compound, symmetry, system, method, remark, result
Zr3Ir2PdAl3, P-62m, "(10-10) surface, 18.5 Å film", r2SCAN, -, DOS within ~0.2 eV of EF 0.556 states/eV per atom
Y₃Sb₂Se, P3̄m1, "(112̄0) surface plane, thickness t = 6.4 Å", PBEsol, -, DOS within ~0.2 eV of EF 0.530 states/eV per atom
RhSc₆As₂, P6̄2m, "(101̄0) surface plane, thickness t = 12.7 Å", r2SCAN, -, DOS within ~0.2 eV of EF 1.018 states/eV per atom
GaPd₂RhSc₄, R3̄m, -, HISS, -, DOS within ~0.2 eV of EF 0.338 states/eV per atom
CuMo₄Nb₅, P4/mmm, "(101) surface plane, thickness t = 9.4 Å", PBEsol, -, DOS within ~0.2 eV of EF 1.079 states/eV per atom
In₄Rh₂Ir, R3̄m, "(101̄1) surface plane, thickness t = 11.5 Å", r2SCAN, -, DOS within ~0.2 eV of EF 0.576 states/eV per atom
Sn₂Au₄La₃, C2/m, "(010) surface plane, thickness t = 4.7 Å", r2SCAN, doubtful, DOS within ~0.2 eV of EF 0.551 states/eV per atom
Fe₂CoSe₄, C2/m, -, BEEF-vdW, -, DOS within ~0.2 eV of EF 0.751 states/eV per atom; spin polarisation of the electronic states near the Fermi level -18.57 %; highest spin moment of any atom 1.211 Bohr magnetons
NiRuMo, -, "thin (010)-oriented layer, around 8 Å in thickness, indices relative to the ordered structure's axes, outermost Ni exchanged for Ir", BEEF-vdW, -, DOS within ~0.2 eV of EF 1.106 states/eV per atom
AlPt₂, -, "thin (100)-oriented layer, t ≈ 11 Å, outermost Pt atoms replaced with Ir", r2SCAN, -, DOS within ~0.2 eV of EF 0.508 states/eV per atom
Zr₄Hf₄Sc₃, Immm, "(110) surface plane, thickness t = 7.7 Å", HSE06, -, DOS within ~0.2 eV of EF 1.140 states/eV per atom
Al₄NiLaGe₂, R3̄m, "(101̄0) surface plane, thickness t = 5.9 Å", PBEsol, -, DOS within ~0.2 eV of EF 0.527 states/eV per atom
Ru₂WTa₃, -, "thin (101)-oriented layer, film thickness ~9 Å, {310}-oriented with respect to the parent cubic axes, Co in place of the outermost Ru", PBEsol, -, DOS within ~0.2 eV of EF 0.939 states/eV per atom; spin polarisation of the electronic states near the Fermi level 3.14 %; highest spin moment of any atom 0.250 Bohr magnetons
Cr₅V₄, I4/mmm, "(110) surface plane, thickness t = 18.3 Å", LDA, -, DOS within ~0.2 eV of EF 0.861 states/eV per atom
In2Sb2Se3Te3, P1, "sheet, 1 layer", r²SCAN+D3(BJ), -, DOS within ~0.2 eV of EF 0.321 states/eV per atom
GaZnScCa, F4̄3m, "(110) surface plane, thickness t = 12.2 Å", v2-sregTM, -, DOS within ~0.2 eV of EF 0.526 states/eV per atom
silver (Ag), -, "thin (311)-oriented layer, t ≈ 10 Å, outermost Ag atoms replaced with Al", r²SCAN-L, -, DOS within ~0.2 eV of EF 0.363 states/eV per atom
PtSbSe, P3m1, -, HSE06, -, DOS within ~0.2 eV of EF 0.340 states/eV per atom; average electron speed at the Fermi level 8.245 10⁵ m/s
Al₅PdCo₄, P4/mmm, "(110) surface plane, thickness t = 7.9 Å", PBEsol, -, DOS within ~0.2 eV of EF 0.764 states/eV per atom
Pt₂Fe, I4₁/amd, "(001) surface plane, thickness t = 23.0 Å", LDA, -, DOS within ~0.2 eV of EF 0.905 states/eV per atom; spin polarisation of the electronic states near the Fermi level -32.45 %; highest spin moment of any atom 3.238 Bohr magnetons
AlCu₅, -, "thin (101̄0)-oriented layer, ~8 Å thick ({11-20} of the parent hexagonal lattice), outermost Cu replaced by Ag", r2SCAN, -, DOS within ~0.2 eV of EF 0.311 states/eV per atom
In₂Ag₄Au₃, C2/m, "(001) surface plane, thickness t = 8.2 Å", PBEsol, doubtful, DOS within ~0.2 eV of EF 0.361 states/eV per atom
CoZrGe, P4/nmm, "(100) surface plane, thickness t = 5.7 Å", r2SCAN, -, DOS within ~0.2 eV of EF 0.632 states/eV per atom
AgMg₅Ba₆, Cmmm, "(010) surface plane, thickness t = 9.0 Å", HSE06, doubtful, DOS within ~0.2 eV of EF 0.991 states/eV per atom
HfTa2NbN4, P3m1, "(11-20) surface, 4.5 Å film", r2SCAN, -, DOS within ~0.2 eV of EF 0.546 states/eV per atom
Cu₃Ni, -, "thin (001)-oriented layer, ~13 Å thick ({10-10} of the parent hexagonal lattice), outermost Cu replaced by In", r2SCAN, -, DOS within ~0.2 eV of EF 0.462 states/eV per atom
Ta7V6, R-3m, "(10-11) surface, 12.9 Å film", HSE12, -, DOS within ~0.2 eV of EF 0.527 states/eV per atom
CoNdSb₂, P4/nmm, -, PBEsol+U, -, DOS within ~0.2 eV of EF 0.568 states/eV per atom; spin polarisation of the electronic states near the Fermi level 14.86 %; highest spin moment of any atom 3.023 Bohr magnetons
PdNbTi₂, P4/mmm, "(110) surface plane, thickness t = 11.2 Å", r²SCAN+SOC, -, DOS within ~0.2 eV of EF 1.226 states/eV per atom
CoCeGeH, P4/nmm, -, PBEsol, -, DOS within ~0.2 eV of EF 1.306 states/eV per atom
Hf2Nb2Zn, I4/mmm, "(110) surface, 4.7 Å film", HSE06, -, DOS within ~0.2 eV of EF 0.673 states/eV per atom
V2Pt3Pd, Cmmm, "(100) surface, 7.7 Å film", PBEsol, -, DOS within ~0.2 eV of EF 1.174 states/eV per atom